Calculated properties

## PtNiSi(110) surface in F-43m, cubic, 5.8 Å film
DFT (LDA) results
remark: doubtful: it includes the strain energy of another functional's geometry
surface energy: 2.0 J/m2

## La2ScFeO6 in P-6m2, (11-20) surface, 7.6 Å film
DFT (PBE) results
remark: not the ground state
ionization energy: 3.2 eV

## HfPtSe$_{3}$Te, two-dimensional structure
DFT (PBEsol) results
remark: doubtful
density of states within about 0.4 eV of the Fermi level: 0.184 states/eV per atom

## PbF$_{2}$ in R-3m, rhombohedral, selenium on the fluorine site (SeF), under -3% of biaxial strain in the (111) plane, 1 in 16
DFT (LDA) results
net spin moment of the cell: 1 μB
largest spin moment on one atom: 0.498 μB

## GaAl$_{2}$As$_{2}$Sb in P3m1, trigonal, neutral antisite aluminum on the antimony sublattice (AlSb), 24-atom cell, from the pure elements
r2SCAN+D3(BJ) results
remark: doubtful: it includes the strain energy of another functional's geometry
defect formation energy: 2.3 eV

## CoSbS(001) surface in P2$_{1}$3, cubic, 11.7 Å film
LAK results
remark: doubtful: it includes the strain energy of another functional's geometry
surface energy: 0.8 J/m2

## α-GaN, neutral vacant gallium site (VGa), 36-atom cell, Ga-rich
DFT (PBE) results
remark: doubtful
defect formation energy: 7.0 eV

## GaAl3O6 in R3, neutral Al vacancy (site 3 of 3), 40-atom cell, from the pure elements
DFT (PBE) results
defect formation energy: 11.6 eV